Computed values

Task: estimate the r2SCAN meta-GGA result for an O atom (bonded to 1 In and 2 Zn; 2.91 Å from the defect) at an O vacancy (charge 0; the missing O was bonded to 1 In, 1 Ga and 1 Zn; nearest metals In at 1.6 Å, Ga at 1.7 Å, Zn at 2.2 Å, Zn at 3.0 Å and Ga at 3.6 Å) in amorphous InGaZnO4 (remark: such values missed their lab check; a learned potential made the glass).
Answer: oxygen-17 quadrupolar coupling C_Q 5.42 MHz and η (EFG) 0.82